Computed values

Task: estimate the rev-vdW-DF2//r2SCAN+rVV10 result for initially clean NiSi(010) (Pnma setting, b the shortest axis) after adsorption of 14.2 Br/nm² (1.13 nm² cell) (remark: a rebuilt layer, which a real surface needn't reach; the starting surface has a lower form).
Answer: work function 5.75 eV and change in work function from the unmodified surface 0.88 eV

Task: estimate the r2SCAN+rVV10 result for wurtzite GaN with O on 12.5% of the anion sites and compensating vacancies on 4.17% of the cation sites (stress-free, Ga46N42O6 cell, single domain) (remark: this method missed its lab check).
Answer: piezoelectric constant d33 3.0 pm/V, piezoelectric constant d31 -1.6 pm/V, piezoelectric constant d15 -3.7 pm/V and piezoelectric constant d33,f of a clamped film (along c) 2.23 pm/V

Task: estimate the rev-vdW-DF2//r2SCAN+rVV10 result for the reaction [C2H3O2]* + Hf(NO3)4 → NO3* + [C2H3O2]Hf(NO3)3 at a full inhibitor layer of acetic acid (bound by AcOH + OH* → C2H3O2* + H2O; 3.4 per nm²), less one molecule per cell, on amorphous SiO₂ surface with an OH density of 4.1 nm⁻² (1.45 nm² cell) (remark: not checked against measurements; one patch of a glass that a learned potential made; the slab has a lower form).
Answer: transition-state energy (relative to the separated reactants) 0.86 eV, activation barrier (from the adsorbed state) 2.07 eV, reaction energy (from the separated reactants to the adsorbed products) -0.26 eV and reaction energy (from the separated reactants to the separated products) 0.12 eV

Q: What does r2SCAN ΔSCF on r2SCAN+rVV10 geometries give for a surface Zn atom (bonded to 3 O, and to Cl of the adsorbate; level with the adsorbate-free surface's top heavy atom; one of 3 alike) beside the adsorbed product of the step MoO2Cl* → MoO2* + Cl* (earlier: MoO2Cl2 dissociates at its bond to Cl) on wurtzite (B4) ZnO with a bare (10-10) surface (coverage 0.75 per nm²) (remark: its lab check passed, but had no case like this; the product may have lower forms)?
A: The core-level Zn 2p3/2 binding-energy shift (relative to the substrate's own line) is 0.61 eV, the initial-state part of the Zn 2p3/2 shift (relative to the substrate's own line) is 0.48 eV and the final-state (screening) part of the Zn 2p3/2 shift (relative to the substrate's own line) is 0.13 eV.

Task: estimate the PBEsol result for carbon at the Σ7 (111) twist boundary in face-centered cubic copper (one solute atom per 1.16 nm²) (remark: only its sign in r2SCAN was checked against measurements).
Answer: Rice-Wang change in the work of separation per solute atom (negative if embrittling) (solute at its most stable site on either fracture surface) 0.28 eV

Q: What does ωB97M-V/C-PCM//B3LYP-D4 give for the aqueous oxidation of the Ge-H bond of GeH(GeH3)2-H (a cluster model of germanium) by H2O2 with HF (3 further explicit waters, etchant at 1 mol/L, its parts already together, one-step oxidation) (remark: this method missed its lab check; the change with temperature is unreliable; B3LYP-D4 and ωB97M-V disagree, so the saddle may be misplaced; probably too high, as this functional overestimates saddles with a long O-O bond; ωB97M-V's barriers for Ge and SiGe are far above those from measured etch rates)?
A: The log10 of the Eyring rate per bond in s⁻¹ (80 °C, 1 mol/L of preassociated etchant) is -12.7.

Q: What does scalar-relativistic CCSD(T) give for a pair of neutral Ar and Mn atoms in vacuum (lowest electronic state found, relative to the separate atoms) (remark: not checked against measurements)?
A: The interaction energy (3.25 Å apart) is 0.115 eV and the interaction energy (3.5 Å apart) is 0.056 eV.

Q: What does PBEsol + Boltzmann transport with a constant relaxation time give for bcc Tl (r2SCAN structure) (remark: the same calculation in r2SCAN missed its lab check on Hall coefficients for a constant mean free path; the lattice has imaginary phonons at 295 K in one or more functionals)?
A: The ordinary weak-field Hall coefficient at 295 K (negative if electron-like) is -0.649 ×10⁻¹⁰ m³/C.